Computed values

According to r²SCAN, Ga3AgBa (I4mm) has a density of states within about 0.2 eV of the Fermi level of 0.399 states/eV per atom, a Drude plasma energy (mean over directions) of 5.536 eV, a Drude plasma energy (in the basal plane) of 6.007 eV, a resistivity times mean free path, ρλ (mean over directions) of 13.33 10⁻¹⁶ Ω m², a resistivity times mean free path, ρλ (in the basal plane) of 11.16 10⁻¹⁶ Ω m² and a resistivity times mean free path, ρλ (along c) of 21.81 10⁻¹⁶ Ω m². According to PBEsol+DMFT, ZrTiHfN3 (Imm2) has a largest lasting moment of a d shell in the paramagnet of 0.148 μB, a largest instantaneous moment of a d shell of 1.446 μB and a mass enhancement of the quasiparticles of 1.139. At the GGA-PBEsol level, HgCd2SSe2 (Cmc2_1) shows an elastic Debye temperature of 174.2 K. According to HISS, Sc4As3S (Cmmm) (-2% biaxial strain in the (001) plane) has a calculated band gap of 0.00 eV. At the GGA-PBEsol level, Na2Pd3O4 (Immm) (-1% uniaxial strain along [001]) shows a volume of 12.0 Å³/atom. According to GGA-PBEsol, NiTaAs (P-62m) has a formation energy of -0.42 eV/atom. According to MACE-MPA-0 (machine-learned potential), Ga3ZnPt4Ge4 (P-43m) has a volume of 18.0 Å³/atom. According to GGA-PBEsol, Cd3BeTe4 (I-42m) (remark: without LO-TO splitting) has a highest zone-center phonon frequency of 428 cm-1. At the HSE level, MoW2GeC4 (P3m1) shows a formation energy of 0.62 eV/atom. According to GGA-PBEsol, ZnZrMg (P4/nmm) has a lowest optical phonon at the zone centre (negative if imaginary) of 70.47 cm⁻¹. According to r²SCAN, SnAg2Ca (Fm-3m) has a formation energy of -0.34 eV/atom. At the GGA-PBEsol level, Mn2HgCd3Te6 (P3m1) (on the lattice of Cd3HgZn2Te6) (remark: doubtful: the gap is so narrow that the bands may be crossed or inverted) shows a calculated band gap of 0.08 eV.